Calculated properties

apatite-type Ba2La3Si3O12F | DFT-r2SCAN | Ba 5p PDOS per atom integrated over occupied states: 5.9 | mean energy of the filled barium 5p states measured from the valence band edge: -9.98 eV | La 5d PDOS per atom integrated over occupied states: 1.1 | mean energy of the filled lanthanum 5d states measured from the valence band edge: -2.60 eV | La 4f PDOS per atom integrated over occupied states: 0.2 | mean energy of the filled lanthanum 4f states measured from the valence band edge: -1.64 eV
BaSn2F10 (space group C2/c) | DFT-r2SCAN | F 2p PDOS per atom integrated over occupied states: 5.6 | mean energy of the filled fluorine 2p states measured from the valence band edge: -1.32 eV